First-principles data

At the RPBE on rescaled r²SCAN geometries level, the Ta-N pair (Ta on Mo's site and interstitial N) in Mo in Im-3m (108-site supercell, 1.96 Å apart, sharing 4 host neighbours, N beside 5 Mo) (remark: not checked against measurements) shows a binding energy (positive for attraction) of -0.112 eV.
According to RPBE on rescaled r²SCAN geometries, the Al-F pair (Al on Ru's site and F off-centre on a vacant Ru site) in Ru in P63/mmc (96-site supercell) (remark: the same calculation in r2SCAN missed its lab check on indium's pairs in Cu and Ag; may include binding to the vacancy beside F; the interaction reaches far, so further shells and periodic images may matter) has a binding energy of the lowest-energy configuration found (positive = attractive) of 0.730 eV.